| crystal | space group | case | functional | remark | result |
|---|---|---|---|---|---|
| NaSe (11-20) | P6<sub>3</sub>/mmc | 9.3 Å thick | DFT-HSE06 | - | surface energy 0.34 J/m2 |
| tetragonal scheelite BiO<sub>4</sub>V | - | Mn<sub>V</sub>, 1 out of 4 | DFT-HSE06 | - | theoretical widest gap near the Fermi level 2.592 eV; theoretical gap between filled and empty levels 2.592 eV; net spin moment of the cell 2 μB; largest spin moment on one atom 1.819 μB |
| 3R-CuInO<sub>2</sub> | - | Ru<sub>Cu</sub>, 1 out of 7 | SOGGA | - | net spin moment of the cell 3.075 μB; largest spin moment on one atom 1.999 μB |
| Al<sub>7</sub>GaN<sub>8</sub> | Amm2 | V<sub>Al</sub><sup>×</sup> (site 1 of 5), 48-atom host supercell | r2SCAN+D3(BJ)-ATM | doubtful: the moment doesn't fit the electron count, so bands are partly filled on this k-mesh | net spin moment of the cell 0.741 μB; largest spin moment on one atom 0.343 μB |
| CHfNZr (11-20) | P3m1 | 4.8 Å thick | AM05 | - | theoretical band gap 0.00 eV |
| I<sub>6</sub>MnSbTl (11-20) | P312 | 3.8 Å thick | DFT-HSE06 | - | electron affinity 4.05 eV |
| AsSr<sub>2</sub> | I4/mmm | - | PET-OMat-S (machine-learned potential) | - | volume 33.6 Å³/atom |
| LaRhAsF | P4/nmm | (100) surface, 12.0 Å film | DFT-PBEsol | - | work function 3.66 eV |
| AsIn | - | Nb<sub>In</sub>, doped with 6.25% niobium | DFT-PBEsol | - | net spin moment of the cell 1.926 μB; largest spin moment on one atom 1.103 μB |
| Hf4SiGe3 | Pm-3m | - | sX-LDA | - | density of states within about 0.4 eV of the Fermi level 0.221 states/eV per atom |
| CGe<sub>6</sub>Si<sub>6</sub>Sn | Cm | As<sub>Ge</sub> (site 6 of 6), 1 out of 18 | GFN1-xTB (tight binding) | - | density of states within about 0.4 eV of the Fermi level 0.106 states/eV per atom |
| wurtzite-stannite Cu<sub>2</sub>GeS<sub>4</sub>Zn | Pmn2<sub>1</sub> | Ir<sub>Zn</sub>, 1 out of 4 | vdW-DF-cx | doubtful: it includes the strain energy of another functional's geometry | substitution energy 3.03 eV |
| CoGeIrMn | F-43m | Sn<sub>Ge</sub>, doped with 25% tin | DFT-PBEsol | - | density of states within about 0.4 eV of the Fermi level 0.392 states/eV per atom; spin polarisation near the Fermi level 48.04 %; net spin moment of the cell 20 μB; largest spin moment on one atom 3.401 μB |
| Ge<sub>2</sub>NiPt (010) | P2<sub>1</sub>/m | 5.4 Å thick | PBEsol+DMFT | - | theoretical band gap 0.00 eV |
| Cd<sub>2</sub>SSe<sub>2</sub>Zn | Pm | I<sub>Se</sub> (site 3 of 4), 1 out of 8 | DFT-PBEsol | - | substitution energy 1.06 eV |
| GeInNi (110) | F-43m | 4.2 Å thick | DFT-r2SCAN | - | surface energy 0.96 J/m2 |
| Hf<sub>2</sub>S<sub>8</sub>SnTi | C2/m | - | MACE-MPA-0+D3(BJ) (machine-learned potential) | - | volume 21.0 Å³/atom |
| A15 Mo3Sn | Pm-3n | Zr substituting for Mo, 1 in 24 | rev-vdW-DF2 | - | density of states within about 0.4 eV of the Fermi level 0.553 states/eV per atom |
| AgAuS<sub>8</sub>V<sub>4</sub> | Cm | - | PET-MAD-S 1.6 (machine-learned potential) | - | energy of formation -0.93 eV/atom |
| Co<sub>5</sub>Rh<sub>2</sub> | R-3m | - | vdW-DF-C09 | - | density of states within about 0.4 eV of the Fermi level 1.361 states/eV per atom; spin polarisation near the Fermi level -28.43 %; largest spin moment on one atom 1.688 μB |
| Mg<sub>8</sub>SiSn<sub>3</sub> | Pm-3m | - | PET-OMat-S (machine-learned potential) | without LO-TO splitting | top optical phonon 270 cm-1 |
| Ag3Cu2 | I4/mmm | Li substituting for Cu, 1 in 10 | MACE-MPA-0 (machine-learned potential) | - | substitution energy -0.52 eV |
| CoB | I41/amd | Mn substituting for Co, 1 in 16 | DFT-PBEsol | - | lattice constant a 2.916 Å; lattice constant c 14.36 Å; mean distance from the doped site to its 7 nearest neighbours 2.125 Å; change in volume per atom 0.470 % |
| Mn2Ga2Si | P-3m1 | (0001) surface, 14.9 Å film | WC | doubtful: it includes the strain energy of another functional's geometry | surface energy 1.84 J/m2 |